Relaxed structures from a DFT study of a Si dangling bond (backed by two Si and one Ge, a model of the Pb1 centre) near the interface of SiO2 on Si0.5Ge0.5(001) strained to Si

They can include metastable forms and reference structures, such as a clean host or a free molecule. Learned potentials proposed many of the starting structures, and made any amorphous part.

A reaction's end (Ge44H7O70Si89, net moment 1 μB), relaxed in r2SCAN:
210
Lattice="10.8886 0 0 0 10.8886 0 0.5626 0.159 30.5215" pbc="T T T"
O 2.859 8.173 0.119
O 8.38 2.679 0.242
Si 4.385 4.158 0.631
Si 1.682 7.102 0.573
Si 3.937 9.332 0.604
Si 1.309 1.264 0.701
Si 7.493 7.366 0.749
Si 9.136 9.115 0.735
Si 7.283 1.555 0.752
Si 9.442 3.799 0.833
Si 2.784 5.41 1.861
Ge 5.613 8.245 1.933
Ge 5.719 2.816 2.038
Si 8.304 5.513 1.984
Ge 0.134 8.25 1.956
Si 2.81 10.896 1.98
Si 8.275 10.835 2.106
Ge 0.1 2.655 2.174
Ge 4.21 1.409 3.343
Ge 4.192 6.784 3.295
Si 1.52 4.106 3.395
Ge 9.702 6.812 3.417
Si 1.485 9.58 3.417
Ge 9.608 1.285 3.549
Si 7.01 4.182 3.463
Si 6.869 9.573 3.473
Si 2.865 8.199 4.731
Si 2.882 2.785 4.778
Si 8.308 2.787 4.844
Ge 0.157 5.422 4.847
Ge 5.543 5.457 4.822
Si 8.296 8.214 4.785
Ge 5.52 0.032 4.858
Ge 0.138 10.836 4.921
Ge 1.539 1.414 6.219
Ge 6.948 1.42 6.236
Si 4.18 4.108 6.228
Si 9.644 4.094 6.248
Ge 1.554 6.846 6.205
Ge 6.96 6.85 6.213
Si 4.141 9.536 6.207
Si 9.602 9.51 6.262
Ge 5.569 2.797 7.647
Si 8.281 5.433 7.614
Si 2.854 5.452 7.632
Ge 5.565 8.243 7.622
Ge 11.022 8.195 7.638
Si 2.817 10.87 7.62
Si 8.279 10.895 7.63
Ge 0.153 2.788 7.653
Ge 4.151 1.386 8.996
Ge 9.64 1.377 9.037
Ge 4.19 6.839 9.046
Ge 9.629 6.795 9.027
Si 6.937 9.579 9.041
Si 1.516 4.143 9.057
Si 6.964 4.121 9.053
Si 1.495 9.543 9.055
Si 2.844 2.775 10.414
Si 8.324 2.789 10.436
Si 8.284 8.199 10.389
Ge 5.523 10.917 10.421
Ge 5.576 5.449 10.462
Ge 11.021 5.461 10.489
Si 2.842 8.218 10.462
Ge 11.003 10.868 10.471
Ge 1.536 1.392 11.841
Ge 6.926 1.426 11.795
Si 4.151 4.113 11.828
Si 9.58 9.507 11.821
Si 4.159 9.588 11.846
Si 9.649 4.109 11.881
Ge 6.985 6.846 11.857
Ge 1.516 6.857 11.931
Si 8.153 10.802 13.14
Ge 5.588 2.854 13.221
Ge 5.559 8.255 13.205
Ge 11.031 2.741 13.261
Si 2.84 5.384 13.304
Si 8.337 5.474 13.28
Ge 10.981 8.283 13.315
Si 2.868 10.932 13.294
Ge 9.516 1.269 14.44
Ge 4.2 6.871 14.607
Ge 4.314 1.404 14.655
Si 1.564 3.975 14.738
Si 6.938 4.199 14.658
Si 6.905 9.527 14.691
Si 1.45 9.684 14.717
Ge 9.677 6.813 14.755
Si 8.224 2.674 15.858
Si 10.854 0.147 16.011
Si 2.744 8.185 15.963
Si 3.163 2.825 16.136
Ge 11.075 5.341 16.127
Ge 5.748 5.722 16.097
Si 8.303 8.253 16.099
Ge 5.573 10.87 16.174
O 0.364 1.594 16.723
Si 9.407 4.094 17.226
Si 4.174 4.572 17.334
Si 7.252 1.186 17.398
O 2.756 1.826 17.425
Si 1.769 6.579 17.381
Si 3.953 9.551 17.369
Si 9.427 9.818 17.416
Ge 6.951 7.155 17.754
O 2.989 5.589 17.869
O 8.353 10.969 17.93
Si 1.244 2.031 18.015
H 3.002 10.4 18.13
H 1.218 3.449 18.369
O 9.854 3.343 18.639
O 6.785 2.06 18.704
O 4.968 4.02 18.653
O 1.091 7.24 18.707
O 9.979 9.008 18.746
Si 5.344 8.518 18.877
O 0.773 1.041 19.203
H 9.126 3.188 19.251
Si 6.264 3.427 19.398
O 7.521 4.473 19.502
O 9.595 6.435 19.482
Si 10.633 7.697 19.467
Si 8.011 6.044 19.665
O 5.939 9.821 19.709
O 4.751 7.503 20.037
Si 11.08 1.146 20.708
O 9.452 1.053 20.901
O 5.811 3.098 20.893
O 11.075 8.125 20.965
Si 5.687 10.374 21.214
O 4.692 0.75 21.317
O 0.657 2.565 21.292
O 7.77 6.357 21.258
O 0.801 10.728 21.45
O 3.249 2.891 21.559
Si 4.582 7.645 21.647
Si 4.724 2.302 21.774
O 7.112 10.864 21.773
O 1.634 4.94 21.925
O 3.058 7.259 22.035
Si 10.981 9.375 21.988
Si 8.664 0.217 22.07
Si 1.796 3.323 22.137
O 4.999 9.163 22.056
O 9.399 9.671 22.213
O 5.527 6.625 22.459
Si 7.03 6.096 22.683
Si 2.381 6.036 22.852
O 7.027 4.529 23.119
O 5.247 2.503 23.295
O 0.812 9.049 23.384
O 8.773 1.01 23.47
O 3.542 5.202 23.615
O 1.556 2.847 23.657
O 7.677 6.95 23.899
O 1.41 6.598 24.008
Si 6.255 3.486 24.104
H 2.025 3.27 24.384
Si 0.682 7.935 24.538
O 10.035 7.581 24.772
Si 8.164 1.207 24.95
O 7.269 2.555 24.946
O 5.407 4.355 25.177
Si 3.986 5.112 25.158
Si 8.568 7.165 25.232
O 7.279 10.788 25.375
O 2.81 4.218 25.837
O 4.108 6.582 25.806
O 1.315 8.477 25.905
O 9.409 1.431 25.957
O 8.643 5.763 26.053
O 8.009 8.362 26.181
O 5.493 8.844 26.178
H 2.772 10.522 26.267
Si 6.94 9.565 26.395
O 0.804 2.706 26.663
Si 4.613 7.672 26.894
Si 2.156 9.38 26.951
Si 10.203 2.221 27.116
Si 2.081 3.576 27.129
O 9.376 3.573 27.484
Si 8.977 5.149 27.514
O 3.324 8.403 27.552
O 3.157 2.617 27.852
O 5.31 4.178 27.925
O 6.956 10.204 27.891
O 5.498 6.853 27.989
O 1.676 4.788 28.106
O 1.163 9.94 28.104
O 5.424 1.473 28.244
O 10.214 6.01 28.152
O 10.387 1.158 28.332
O 7.645 5.309 28.412
Si 4.607 2.837 28.526
Si 6.054 5.461 28.61
Si 6.194 0.244 28.979
Si 0.604 5.545 29.045
Si 11.048 10.759 29.075
O 9.927 9.745 29.675
O 1.4 6.755 29.767
H 7.75 7.302 29.839
O 5.128 10.216 29.792
O 7.273 0.922 29.965
O 4.454 3.135 30.112
O 10.921 4.49 30.116
H 2.432 2.319 30.212
O 5.731 5.421 30.204
O 0.937 0.357 30.401

A reaction's end (Ge44H7O70Si89, net moment 1 μB), relaxed in r2SCAN:
210
Lattice="10.8886 0 0 0 10.8886 0 0.5626 0.159 30.5215" pbc="T T T"
O 2.866 8.151 0.132
O 8.382 2.66 0.252
Si 4.398 4.144 0.642
Si 1.693 7.08 0.595
Si 3.937 9.311 0.63
Si 1.321 1.233 0.714
Si 9.137 9.096 0.75
Si 7.285 1.538 0.77
Si 9.45 3.774 0.844
Si 7.502 7.342 0.763
Si 2.799 5.389 1.875
Ge 5.622 8.222 1.946
Si 8.315 5.487 1.995
Ge 0.139 8.226 1.966
Si 2.813 10.868 2.005
Ge 5.723 2.794 2.054
Si 8.28 10.813 2.121
Ge 0.107 2.624 2.181
Ge 4.207 6.757 3.312
Ge 4.22 1.379 3.362
Si 1.536 4.074 3.4
Ge 9.714 6.784 3.43
Si 1.492 9.545 3.433
Si 7.026 4.153 3.476
Si 6.881 9.545 3.487
Ge 9.621 1.256 3.565
Si 2.877 8.168 4.747
Si 2.891 2.757 4.792
Ge 5.561 5.425 4.835
Si 8.308 8.185 4.795
Si 8.323 2.758 4.86
Ge 0.173 5.387 4.854
Ge 0.15 10.799 4.933
Ge 5.533 10.888 4.874
Ge 1.557 1.371 6.229
Si 4.197 4.074 6.237
Ge 1.571 6.806 6.217
Ge 6.98 6.815 6.226
Si 4.157 9.5 6.223
Ge 6.966 1.385 6.25
Si 9.668 4.057 6.263
Si 9.613 9.474 6.274
Si 2.871 5.409 7.637
Si 8.303 5.398 7.618
Ge 0.151 8.161 7.642
Ge 5.581 8.205 7.633
Si 2.846 10.842 7.631
Si 8.291 10.853 7.639
Ge 0.165 2.732 7.664
Ge 5.589 2.767 7.657
Ge 4.189 1.348 9.02
Ge 9.648 6.758 9.035
Si 1.516 9.518 9.047
Ge 9.634 1.337 9.063
Si 1.556 4.067 9.052
Si 6.993 4.087 9.059
Ge 4.203 6.797 9.057
Si 6.955 9.54 9.052
Si 2.895 2.739 10.446
Ge 11.04 5.366 10.445
Si 2.859 8.201 10.445
Si 8.303 8.169 10.395
Ge 5.565 10.879 10.446
Si 8.312 2.748 10.466
Ge 5.609 5.408 10.466
Ge 11.027 10.829 10.474
Ge 1.572 1.341 11.846
Ge 1.553 6.757 11.831
Si 9.599 9.475 11.821
Si 4.167 9.567 11.842
Ge 6.936 1.39 11.876
Si 4.229 4.062 11.864
Si 9.664 4.058 11.876
Ge 7.01 6.808 11.862
Ge 11.085 2.728 13.248
Si 2.921 5.403 13.243
Ge 10.963 8.091 13.185
Ge 5.59 8.253 13.188
Si 8.238 10.8 13.187
Si 8.338 5.401 13.267
Si 2.866 10.868 13.311
Ge 5.575 2.788 13.364
Ge 9.642 1.242 14.52
Si 1.46 9.411 14.527
Si 1.616 4.058 14.645
Ge 4.261 6.861 14.616
Si 7.022 4.155 14.739
Ge 9.625 6.77 14.744
Si 6.912 9.543 14.673
Ge 4.179 1.386 14.806
Si 10.948 10.663 15.85
Si 8.356 2.652 15.962
Si 2.801 8.175 15.968
Ge 11.147 5.401 16.06
Ge 5.814 5.716 16.099
Si 8.265 8.237 16.065
Si 3.061 2.989 16.196
Ge 5.614 10.885 16.182
O 1.178 0.725 16.599
Si 10.21 3.493 17.07
Si 4.236 4.614 17.338
Si 7.32 1.147 17.424
Si 1.844 6.576 17.388
Si 3.966 9.61 17.371
Si 9.429 9.743 17.356
Si 0.899 1.887 17.676
O 2.364 2.583 17.696
Ge 6.908 7.213 17.746
O 3.068 5.625 17.93
O 8.424 10.926 17.938
H 3.074 10.548 18.105
O 5.031 3.995 18.632
O 6.856 2.026 18.739
O 1.088 7.149 18.725
O 9.975 8.934 18.694
O 9.93 3.861 18.846
Si 5.327 8.567 18.898
O 0.356 1.208 19.038
H 8.956 3.854 19.12
H 10.202 4.775 19.108
Si 6.312 3.401 19.382
O 7.587 4.477 19.419
Si 10.634 7.665 19.444
O 9.582 6.376 19.477
Si 7.94 6.109 19.655
O 5.942 9.859 19.735
O 4.781 7.534 20.067
Si 10.956 1.231 20.625
O 5.875 3.139 20.894
O 11.028 8.118 20.942
O 9.363 1.193 20.987
O 0.711 2.593 21.179
O 7.713 6.353 21.248
Si 5.651 10.429 21.227
O 0.718 10.758 21.232
O 4.667 0.819 21.277
O 3.289 3.006 21.511
Si 4.738 2.367 21.748
Si 4.568 7.694 21.67
O 7.054 10.921 21.834
O 1.594 4.975 21.907
Si 10.936 9.432 21.888
O 3.042 7.283 22.011
Si 8.611 0.272 22.111
Si 1.81 3.356 22.076
O 4.933 9.23 22.062
O 9.358 9.724 22.129
O 5.522 6.711 22.52
Si 7.015 6.137 22.712
Si 2.337 6.081 22.835
O 7 4.572 23.145
O 5.234 2.54 23.278
O 0.79 9.158 23.284
O 8.755 0.983 23.545
O 1.561 2.826 23.576
O 3.481 5.248 23.621
O 1.343 6.692 23.943
O 7.74 6.983 23.881
Si 6.226 3.515 24.118
H 1.994 3.244 24.329
Si 0.682 8.068 24.472
O 10.039 7.759 24.792
Si 8.112 1.215 25.006
O 7.232 2.576 24.956
O 5.357 4.382 25.171
Si 3.929 5.126 25.163
Si 8.601 7.228 25.235
O 7.206 10.808 25.415
O 2.763 4.2 25.814
O 4.043 6.585 25.831
O 1.402 8.631 25.781
O 9.345 1.439 26.022
O 8.733 5.818 26.032
O 7.967 8.375 26.189
O 5.449 8.837 26.2
Si 6.89 9.567 26.425
H 2.841 10.621 26.382
O 0.781 2.682 26.665
Si 4.559 7.673 26.921
Si 2.164 9.451 26.951
Si 2.055 3.563 27.125
Si 10.177 2.234 27.154
O 9.378 3.611 27.489
Si 8.989 5.19 27.509
O 3.272 8.416 27.567
O 3.145 2.621 27.847
O 5.304 4.169 27.921
O 6.926 10.188 27.922
O 5.436 6.848 28.012
O 1.645 4.784 28.086
O 1.096 9.952 28.058
O 10.207 6.036 28.194
O 5.405 1.465 28.254
O 7.621 5.355 28.345
O 10.364 1.185 28.378
Si 4.594 2.834 28.531
Si 6.036 5.46 28.606
Si 6.172 0.241 29.006
Si 0.601 5.535 29.064
Si 11.027 10.762 29.085
O 9.915 9.745 29.69
O 1.419 6.727 29.784
O 5.108 10.216 29.817
H 7.76 7.275 29.854
O 7.261 0.919 29.977
O 4.447 3.136 30.114
O 10.924 4.46 30.117
H 2.453 2.291 30.233
O 5.756 5.396 30.206
O 0.964 0.328 30.39

A reaction's end (Ge44H7O70Si89, net moment 1 μB), relaxed in r2SCAN:
210
Lattice="10.8886 0 0 0 10.8886 0 0.5626 0.159 30.5215" pbc="T T T"
O 2.86 8.168 0.13
O 8.376 2.677 0.246
Si 4.398 4.147 0.631
Si 1.688 7.092 0.578
Si 3.934 9.328 0.621
Si 1.318 1.252 0.703
Si 9.141 9.111 0.741
Si 7.284 1.55 0.759
Si 9.443 3.795 0.833
Si 7.498 7.361 0.753
Si 2.796 5.401 1.859
Ge 5.619 8.24 1.938
Ge 5.725 2.808 2.049
Si 8.309 5.508 1.99
Ge 0.14 8.241 1.959
Si 2.813 10.891 1.996
Si 8.282 10.831 2.112
Ge 0.102 2.645 2.168
Ge 4.201 6.775 3.298
Ge 4.217 1.401 3.355
Si 1.53 4.095 3.388
Ge 9.709 6.806 3.422
Si 1.489 9.569 3.423
Si 7.021 4.175 3.47
Si 6.877 9.566 3.477
Ge 9.618 1.28 3.555
Si 2.876 8.192 4.735
Si 2.887 2.781 4.782
Ge 0.171 5.413 4.842
Ge 5.554 5.451 4.826
Si 8.305 8.209 4.788
Ge 5.532 0.025 4.864
Si 8.322 2.783 4.853
Ge 0.146 10.826 4.924
Ge 1.549 1.401 6.22
Ge 6.96 1.414 6.241
Si 4.191 4.102 6.231
Ge 1.566 6.835 6.205
Ge 6.972 6.844 6.217
Si 4.154 9.529 6.212
Si 9.666 4.09 6.253
Si 9.609 9.504 6.267
Si 2.867 5.445 7.634
Si 8.302 5.433 7.614
Ge 0.147 8.188 7.633
Ge 5.577 8.237 7.627
Si 2.841 10.873 7.623
Si 8.287 10.889 7.637
Ge 0.165 2.769 7.658
Ge 5.582 2.793 7.651
Ge 4.179 1.382 9.014
Ge 9.633 1.38 9.05
Si 6.984 4.119 9.047
Ge 4.201 6.833 9.049
Ge 9.645 6.795 9.03
Si 1.508 9.547 9.038
Si 6.945 9.576 9.049
Si 1.549 4.108 9.052
Si 2.893 2.776 10.446
Ge 11.029 5.408 10.45
Si 2.853 8.231 10.446
Si 8.299 8.206 10.393
Ge 5.551 10.92 10.449
Si 8.305 2.782 10.461
Ge 5.604 5.445 10.455
Ge 11.023 10.874 10.454
Ge 1.555 1.384 11.836
Ge 1.537 6.802 11.842
Si 9.591 9.536 11.807
Ge 6.919 1.435 11.873
Si 4.238 4.102 11.865
Si 9.656 4.095 11.879
Ge 6.997 6.844 11.854
Si 4.163 9.6 11.853
Ge 11.05 2.734 13.249
Si 2.909 5.432 13.249
Ge 10.962 8.172 13.179
Ge 5.581 8.272 13.192
Si 8.22 10.851 13.189
Si 8.329 5.451 13.274
Si 2.857 10.925 13.312
Ge 5.587 2.833 13.38
Ge 9.594 1.293 14.543
Si 1.445 9.488 14.549
Si 1.593 4.053 14.625
Ge 4.255 6.883 14.615
Ge 9.623 6.843 14.715
Si 6.907 9.567 14.667
Ge 4.184 1.423 14.804
Si 7.044 4.189 14.769
Ge 11.176 5.475 15.94
Si 2.8 8.222 15.95
Si 10.931 10.756 15.88
Si 8.415 2.731 16.029
Ge 5.805 5.747 16.113
Si 8.269 8.284 16.084
Si 3.038 3.012 16.2
Ge 5.608 10.908 16.17
O 1.106 0.926 16.544
Si 4.193 4.659 17.334
Si 1.793 6.637 17.337
Si 7.282 1.211 17.404
Si 3.969 9.639 17.363
Si 9.422 9.804 17.402
O 2.374 2.642 17.709
Si 9.944 3.352 17.726
Si 0.913 1.937 17.797
H 10.084 4.828 17.831
Ge 6.919 7.224 17.754
O 3.017 5.681 17.866
O 8.381 10.98 17.921
H 3.053 10.591 18.049
O 1.042 7.235 18.65
O 6.691 2.061 18.677
O 4.932 4.065 18.66
O 9.946 9.002 18.74
Si 5.309 8.559 18.894
O 0.585 1.021 19.096
O 9.532 2.84 19.246
Si 6.229 3.447 19.37
O 7.487 4.514 19.405
Si 10.607 7.69 19.445
O 9.552 6.442 19.47
Si 7.964 6.083 19.644
H 8.848 3.339 19.704
O 5.945 9.818 19.754
O 4.723 7.51 20.026
Si 10.953 1.137 20.634
O 5.816 3.14 20.884
O 11.065 8.094 20.94
O 9.364 0.967 20.992
O 0.655 2.503 21.242
O 7.719 6.35 21.238
O 4.73 0.774 21.317
Si 5.66 10.351 21.264
O 0.741 10.705 21.332
O 3.251 2.891 21.551
Si 4.524 7.633 21.638
Si 4.734 2.326 21.765
O 1.583 4.878 21.944
O 7.078 10.725 21.915
O 3.01 7.191 21.993
Si 10.988 9.36 21.95
Si 1.773 3.257 22.113
O 4.872 9.165 22.052
Si 8.636 0.117 22.165
O 9.411 9.591 22.279
O 5.501 6.654 22.466
Si 7.004 6.117 22.682
Si 2.339 5.989 22.844
O 7.014 4.552 23.125
O 5.254 2.521 23.287
O 0.876 9.043 23.323
O 8.764 0.933 23.548
O 1.544 2.756 23.63
O 3.518 5.186 23.613
O 7.679 6.97 23.881
O 1.377 6.582 23.995
Si 6.252 3.501 24.108
H 2.009 3.187 24.354
Si 0.691 7.955 24.497
O 10.032 7.653 24.741
O 7.269 2.57 24.945
Si 8.133 1.202 25
O 5.394 4.363 25.179
Si 3.964 5.103 25.155
Si 8.579 7.197 25.209
O 7.214 10.812 25.434
O 2.799 4.196 25.834
O 4.075 6.571 25.81
O 1.334 8.501 25.859
O 9.369 1.426 26.018
O 8.684 5.793 26.03
O 7.996 8.373 26.17
O 5.471 8.828 26.196
H 2.786 10.536 26.286
Si 6.913 9.555 26.421
O 0.797 2.69 26.67
Si 4.581 7.659 26.902
Si 2.147 9.388 26.938
Si 10.194 2.229 27.143
Si 2.074 3.562 27.131
O 9.385 3.599 27.487
Si 8.987 5.176 27.497
O 3.294 8.396 27.556
O 3.154 2.61 27.86
O 5.317 4.161 27.925
O 6.941 10.165 27.93
O 5.46 6.839 28
O 1.667 4.778 28.103
O 1.13 9.942 28.074
O 5.424 1.46 28.243
O 10.217 6.03 28.157
O 10.388 1.182 28.373
O 7.641 5.338 28.374
Si 4.609 2.825 28.527
Si 6.051 5.454 28.602
Si 6.186 0.234 28.994
Si 0.603 5.544 29.045
Si 11.048 10.76 29.077
O 9.927 9.75 29.684
O 1.409 6.746 29.77
H 7.757 7.293 29.844
O 5.111 10.225 29.813
O 7.268 0.917 29.976
O 4.464 3.123 30.115
O 10.914 4.491 30.114
H 2.443 2.315 30.223
O 5.753 5.402 30.202
O 0.972 0.33 30.393

A reaction's end (Ge44H7O70Si89, net moment 1 μB), relaxed in r2SCAN:
210
Lattice="10.8886 0 0 0 10.8886 0 0.5626 0.159 30.5215" pbc="T T T"
O 2.855 8.172 0.125
O 8.368 2.679 0.249
Si 4.406 4.142 0.641
Si 1.684 7.096 0.579
Si 3.929 9.332 0.614
Si 1.316 1.261 0.708
Si 9.139 9.112 0.743
Si 7.282 1.549 0.768
Si 9.434 3.797 0.835
Si 7.497 7.363 0.752
Si 2.795 5.402 1.854
Ge 5.615 8.243 1.931
Si 8.303 5.51 1.991
Ge 0.137 8.242 1.962
Si 2.81 10.892 1.994
Ge 5.723 2.803 2.061
Si 8.281 10.83 2.115
Ge 0.097 2.652 2.17
Ge 4.198 6.777 3.292
Ge 4.211 1.397 3.359
Si 1.527 4.1 3.387
Ge 9.705 6.804 3.423
Si 1.486 9.57 3.422
Si 7.017 4.176 3.473
Si 6.872 9.566 3.475
Ge 9.616 1.281 3.554
Si 2.871 8.19 4.73
Si 2.88 2.781 4.781
Ge 0.165 5.411 4.844
Ge 5.548 5.452 4.823
Si 8.298 8.206 4.786
Si 8.317 2.78 4.85
Ge 0.142 10.826 4.923
Ge 5.526 10.909 4.865
Ge 1.541 1.403 6.219
Ge 6.955 1.411 6.238
Si 4.185 4.102 6.226
Ge 1.562 6.835 6.202
Ge 6.965 6.842 6.215
Si 4.147 9.524 6.21
Si 9.658 4.084 6.25
Si 9.603 9.502 6.261
Ge 5.575 2.791 7.644
Si 2.86 5.442 7.63
Si 8.292 5.425 7.608
Ge 0.141 8.187 7.628
Ge 5.568 8.231 7.625
Si 2.832 10.87 7.616
Si 8.281 10.884 7.632
Ge 0.151 2.764 7.66
Ge 4.172 1.377 9.002
Si 1.537 4.108 9.045
Si 6.973 4.113 9.045
Ge 4.193 6.828 9.048
Ge 9.641 6.784 9.017
Si 1.499 9.549 9.033
Si 6.94 9.569 9.041
Ge 9.623 1.369 9.054
Si 2.873 2.764 10.428
Ge 11.025 5.412 10.448
Si 2.843 8.232 10.436
Si 8.294 8.19 10.377
Ge 5.544 10.914 10.435
Si 8.293 2.774 10.458
Ge 5.592 5.436 10.456
Ge 11.013 10.864 10.463
Ge 1.546 1.382 11.838
Si 4.203 4.092 11.845
Ge 1.524 6.82 11.842
Ge 6.998 6.835 11.844
Si 9.585 9.504 11.803
Si 4.156 9.596 11.839
Ge 6.903 1.424 11.866
Si 9.651 4.087 11.866
Si 2.891 5.435 13.231
Ge 10.952 8.169 13.214
Ge 5.578 8.267 13.17
Si 8.21 10.823 13.162
Ge 11.049 2.745 13.25
Si 8.332 5.439 13.262
Si 2.851 10.915 13.305
Ge 5.537 2.814 13.351
Ge 9.599 1.258 14.499
Si 1.566 4.1 14.63
Ge 4.259 6.873 14.587
Si 1.448 9.502 14.573
Si 7.004 4.162 14.703
Ge 9.63 6.807 14.734
Si 6.898 9.553 14.652
Ge 4.153 1.413 14.809
Si 8.348 2.682 15.936
Si 2.802 8.185 15.935
Si 10.923 10.769 15.907
Ge 11.095 5.409 16.073
Ge 5.814 5.732 16.072
Si 8.245 8.245 16.063
Si 2.992 3.021 16.188
Ge 5.598 10.895 16.155
O 0.983 0.957 16.682
Si 9.995 3.677 17.218
Si 4.237 4.622 17.303
Si 1.817 6.6 17.348
Si 3.975 9.601 17.348
Si 7.293 1.176 17.389
Si 9.408 9.757 17.362
O 2.268 2.728 17.677
Si 0.748 2.13 17.795
Ge 6.936 7.17 17.755
O 3.072 5.66 17.875
O 8.391 10.946 17.897
H 3.053 10.551 18.034
O 5.022 4.014 18.602
O 1.115 7.293 18.648
O 6.761 1.994 18.7
O 9.94 8.962 18.705
Si 5.328 8.533 18.879
O 0.366 1.349 19.157
H 1.942 4.521 19.326
Si 6.318 3.405 19.351
O 0.988 4.389 19.361
O 7.591 4.429 19.378
O 9.617 6.375 19.403
Si 10.626 7.661 19.398
Si 8.034 5.992 19.604
O 5.942 9.804 19.745
O 4.723 7.497 20.013
H 0.712 4.752 20.21
Si 10.917 1.189 20.714
O 5.829 3.13 20.854
O 11.029 8.049 20.918
O 9.312 1.083 21.003
O 7.775 6.298 21.198
Si 5.63 10.359 21.241
O 0.688 10.674 21.207
O 4.686 0.777 21.287
O 0.624 2.45 21.506
O 3.252 2.924 21.529
Si 4.541 7.621 21.622
Si 4.737 2.333 21.733
Si 10.931 9.348 21.875
O 7.03 10.789 21.904
O 3.033 7.147 21.979
O 4.857 9.164 22.035
Si 8.593 0.158 22.134
O 1.559 4.843 22.096
Si 1.824 3.218 22.245
O 9.354 9.618 22.157
O 5.551 6.664 22.436
Si 7.049 6.104 22.642
Si 2.363 6.002 22.905
O 7.025 4.548 23.113
O 5.251 2.529 23.259
O 0.812 9.079 23.261
O 8.78 0.886 23.558
O 3.552 5.207 23.655
O 1.763 2.689 23.761
O 7.742 6.961 23.836
O 1.423 6.662 24.031
Si 6.261 3.493 24.087
H 2.214 3.169 24.465
Si 0.697 8.034 24.482
O 10.054 7.693 24.773
O 7.28 2.554 24.912
Si 8.142 1.189 25
O 5.422 4.342 25.186
Si 4.004 5.1 25.194
Si 8.595 7.201 25.192
O 7.215 10.811 25.447
O 4.116 6.566 25.843
O 1.365 8.653 25.796
O 2.828 4.202 25.868
O 9.379 1.432 26.012
O 8.703 5.796 26.01
O 7.973 8.36 26.151
O 5.458 8.845 26.23
Si 6.911 9.554 26.431
H 2.864 10.606 26.386
O 0.801 2.702 26.687
Si 4.578 7.67 26.936
Si 2.169 9.446 26.952
Si 10.193 2.237 27.146
Si 2.082 3.565 27.155
O 9.377 3.605 27.478
Si 8.989 5.184 27.484
O 3.266 8.389 27.557
O 3.159 2.606 27.878
O 5.309 4.178 27.933
O 6.957 10.164 27.939
O 5.449 6.859 28.047
O 1.675 4.784 28.122
O 10.222 6.032 28.145
O 1.124 9.962 28.078
O 5.442 1.469 28.238
O 10.375 1.192 28.377
O 7.637 5.357 28.35
Si 4.618 2.828 28.533
Si 6.053 5.463 28.615
Si 6.19 0.236 28.995
Si 0.598 5.55 29.049
Si 11.04 10.773 29.084
O 9.924 9.756 29.686
O 1.397 6.754 29.775
H 7.763 7.293 29.842
O 5.101 10.23 29.801
O 7.264 0.914 29.986
O 4.479 3.117 30.122
O 10.898 4.496 30.11
H 2.445 2.321 30.228
O 5.779 5.39 30.217
O 0.96 0.346 30.399
